Simulation summary

At the GGA-PBEsol level, AgCs5O2Te [P4/mmm] (remark: doubtful) shows an orientationally averaged electronic relative permittivity εr,∞ of 3.814 and a directionally averaged long-wavelength refractive index of 1.953.
According to GGA-PBEsol, Cs4AgI3 [Cmmm] (at 8 GPa) (remark: doubtful: two programs disagree under PBEsol) has an orientationally averaged electronic relative permittivity εr,∞ of 5.600 and a directionally averaged long-wavelength refractive index of 2.366.
At the GGA-PBEsol level, the copper zinc zirconium selenide Cu2ZnZrSe4 [I-42m] (remark: doubtful) shows an orientationally averaged electronic relative permittivity εr,∞ of 10.54 and a directionally averaged long-wavelength refractive index of 3.246.
According to GGA-PBEsol, Pb2HgZnS4 [P3m1] (remark: doubtful) has an orientationally averaged electronic relative permittivity εr,∞ of 8.495 and a directionally averaged long-wavelength refractive index of 2.915.
At the r2SCAN+D4 level, AgBaIBr2 [C2/m] shows an orientationally averaged electronic relative permittivity εr,∞ of 3.704 and a directionally averaged long-wavelength refractive index of 1.925.
According to GGA-PBEsol, ordered Cd0.25Zn0.75Te [Pm] (remark: doubtful) has an orientationally averaged electronic relative permittivity εr,∞ of 8.794 and a directionally averaged long-wavelength refractive index of 2.966.
At the r²SCAN level, the barium bismuth sulfide Ba2Bi2S5 [C2/m] shows an orientationally averaged electronic relative permittivity εr,∞ of 8.433 and a directionally averaged long-wavelength refractive index of 2.904.
At the GGA-PBEsol level, AuLaSrSTe2 [Cmcm] (ε_biax = +1.6% in the (001) plane, all other strains zero) (remark: doubtful) shows an orientationally averaged electronic relative permittivity εr,∞ of 10.05 and a directionally averaged long-wavelength refractive index of 3.171.
At the r²SCAN level, MgLi2Br3Cl [Amm2] shows an orientationally averaged electronic relative permittivity εr,∞ of 3.037 and a directionally averaged long-wavelength refractive index of 1.743.
At the GGA-PBEsol level, Ag2KPSe4 [I-42m] (remark: doubtful) shows an orientationally averaged electronic relative permittivity εr,∞ of 7.987 and a directionally averaged long-wavelength refractive index of 2.826.
At the N12 level, Rb2Mg2AsSb [P4mm] (remark: doubtful) shows an orientationally averaged electronic relative permittivity εr,∞ of 8.272 and a directionally averaged long-wavelength refractive index of 2.876.
At the GGA-PBEsol level, InGaAs2O8 [P-1] (remark: doubtful) shows an orientationally averaged electronic relative permittivity εr,∞ of 4.987 and a directionally averaged long-wavelength refractive index of 2.233.
According to GAM, K4IBrCl2F4 [Amm2] (ε_biax = -4.5% in the (001) plane, all other strains zero) has an orientationally averaged electronic relative permittivity εr,∞ of 2.720 and a directionally averaged long-wavelength refractive index of 1.649.
According to GGA-PBEsol, Au2Cs6IBr3 [C2] has an orientationally averaged electronic relative permittivity εr,∞ of 3.070 and a directionally averaged long-wavelength refractive index of 1.752.
According to r²SCAN, Ga2SrB2O7 [R32] has an orientationally averaged electronic relative permittivity εr,∞ of 2.539, a directionally averaged long-wavelength refractive index of 1.593 and a birefringence Δn (ne − no) of -0.040.
At the r²SCAN level, BaLaNO [Cm] (remark: doubtful) shows an orientationally averaged electronic relative permittivity εr,∞ of 5.874 and a directionally averaged long-wavelength refractive index of 2.424.